First-principles data

Compound  Symmetry  Functional  Result
PuIBrCl  Imm2  r²SCAN+rVV10  formation energy -1.9 eV/atom
Sc₅Ir₄Sn  P4/mmm  r²SCAN  mean Bader basin volume (Sc) 10.2 Å³; mean Bader basin volume (Ir) 24.3 Å³; mean Bader basin volume (Sn) 30.9 Å³